DFT results

| compound | symmetry | system | method | remark | result |
|---|---|---|---|---|---|
| interstitial W in amorphous Ti37Al27C36 | - | initially placed in the largest voids and relaxed, averaged over sites | PBEsol on r²SCAN geometries | not checked against measurements; a learned potential made the glass; an estimate, as the glass settled further at some sites | insertion energy relative to bulk W 0.92 eV |
| bilayer of ZrSSe (S-Zr-Se from the bottom) on ZrSSe (Se-Zr-S from the bottom) in AcB CaB stacking | - | stacking notation starts at the bottom, capitals mark anions | rev-vdW-DF2 | not checked against measurements | VB edge position relative to E_vac on the upper side -6.002 eV; CBM energy referenced to the top-surface vacuum level -5.404 eV |
| VCl4 + Zn(C2H5)2 → V(C2H5)Cl3 + Zn(C2H5)Cl (gas-phase ligand exchange) | - | - | ωB97X-D3(BJ) | - | length of the reacting V–Cl bond in the first reactant 2.12 angstrom; Mayer bond order in reactant 1 of the V–Cl bond involved in the reaction 1.20; V partial charge in the first reactant (Hirshfeld scheme) 0.34 e; separation between the Zn and C atoms of the second reactant's reacting bond 1.96 angstrom; Zn–C Mayer bond order in the second reactant (reacting bond) 0.97; q(Zn) (Hirshfeld, second reactant) 0.48 e |
| (2×2)-O/Ru(0001) (0.25 ML, hcp hollow) | - | N atom (bonded to H, and to 3 Ru of the surface) of intact adsorbed NH, coverage = 0.99/nm2 | r²SCAN ΔSCF on r²SCAN+rVV10 geometries | not checked against measurements | N 1s BE shift from N with 3 bonded H neighbors in NH3 vapor (WF of the adsorbate-free surface added) -2.90 eV; initial-state N 1s binding energy shift (vs. N bound to 3 H in gaseous NH3, work function of the adsorbate-free surface added) 2.56 eV; final-state (FS) term of the N 1s CLS (ref. N bound to 3 H in NH3 gas, adsorbate-free surface WF added) -5.46 eV |
| bare Rh(111) | - | ordered monolayer of the carboxylic acid C12H24O3 (R-COOH → RCOO* + ½ H2, R = 11-hydroxyundecyl) | optB88-vdW on rev-vdW-DF2 geometries | not checked against measurements; a small difference, which magnifies errors | differential reaction energy per molecule from 4.02 to 4.60 molecules/nm² (negative = favorable) -2.1 eV; differential reaction energy per molecule from 4.60 to 5.36 molecules/nm² (negative = favorable) -1.9 eV |
| oxygen interstitial defect in amorphous In-Ga-Zn oxide of metal composition In:Ga:Zn = 3:1:1 | - | at a site where it rests at charge 0 as a peroxide ion, with O bonded to Zn at 1.97 Å, Ga at 2.04 Å, and O bonded to In at 2.09 Å, In at 2.19 Å, Fermi level at the conduction band minimum, against ½O2 | r2SCAN | a learned potential made the glass; not checked against measurements, and a related check on crystals missed; one site in one model; includes a lasting rearrangement of the glass | formation energy in charge state -2 -0.24 eV |
| hydroxyl-covered (0001) face of alpha-Al2O3 bearing 15.3 bridged OH groups per square nanometre | - | B atom (in BCl; bonded to Cl, and to 3 O of the surface) of the adsorbed product of the step O-H* + O-BCl2* → (O)2BCl* + HCl (earlier: BCl3 binds at O-H and loses Cl as HCl), coverage = 0.73/nm2 | r²SCAN+rVV10 | the product may have lower forms | r(B-Cl) 1.97 angstrom; length of the shortest bond from boron to surface oxygen 1.41 angstrom; maximum B–O bond distance to the substrate 1.67 angstrom; vertical offset Δz from the highest non-H atom of the pre-adsorption surface 0.3 angstrom |
| HCO(ads) on Br-precovered Mo(110) with an Br areal density of 6.2 × 10^14 cm⁻² | - | supercell area of 1.12 nm² | RPBE//rev-vdW-DF2 | the same calculation in rev-vdW-DF2 missed its lab check on clean surfaces | energy of formation from CH4(g), H2O(g) and H2(g) 1.51 eV; adsorption energy difference from the bare surface (positive if weaker) 0.55 eV |
| cubic Y2O3 | Ia-3, no. 206 | substitutional Cu impurity at the Y site, charge +2, spin 1, on the Y site with 6 O at a mean 2.28 Å, about C1 symmetry, nucleus: O with 1 Cu at 1.88 Å and 3 Y at 2.29 to 2.40 Å, 3.05 Å from the atom with the most spin | PBEsol on HSE06 geometries | a lower, rearranged state exists | a_iso(¹⁷O) -0.62 MHz; axial component of the ¹⁷O hyperfine tensor, (A∥ − A_iso)/2 -2.67 MHz; CQ(¹⁷O) -6.66 MHz; N↑ − N↓ in the atom's Voronoi cell 0.031 electrons |
| amorphous In-Zn oxide (In:Zn = 5:1) | - | O atom (bonded to 4 In; 3.40 Å from the defect) at an O vacancy with one H 4.1 Å away (charge +1; as H on metal; the missing O was bonded to 4 In; the metals nearest to the vacant site are In at 2.2 Å, In at 2.3 Å, In at 2.5 Å, In at 2.7 Å and Zn at 2.9 Å) | LAK on r²SCAN geometries | such values missed their lab check; a learned potential made the glass; the sign means little, as η is near 1 | ¹⁷O QCC (C_Q) -2.79 MHz |
| reactant complex of the gas-phase abstraction Rh(EtCp)(cod) + H → Rh(cyclo[C(CH2CH2)CHCHCHCH])(cod) + H2 | - | doublet; cod: 1,5-cyclooctadiene | PW6B95-D3(BJ)//ωB97X-D3(BJ) | not checked against measurements | enthalpy relative to the separated reactants at 298 K -82.6 kJ/mol |
| amorphous gallium zinc oxide with an atomic Ga:Zn ratio of 2:1 | - | O atom (bonded to 2 Ga and 1 Zn; 3.07 Å from the defect) at interstitial H (charge +1; as a hydroxyl; nearest metals Ga at 2.3 Å, Ga at 2.4 Å, Ga at 2.6 Å, Zn at 2.6 Å and Zn at 3.0 Å) | HSE06 on r²SCAN geometries | such values missed their lab check; a learned potential made the glass | ¹⁷O QCC (C_Q) 5.68 MHz |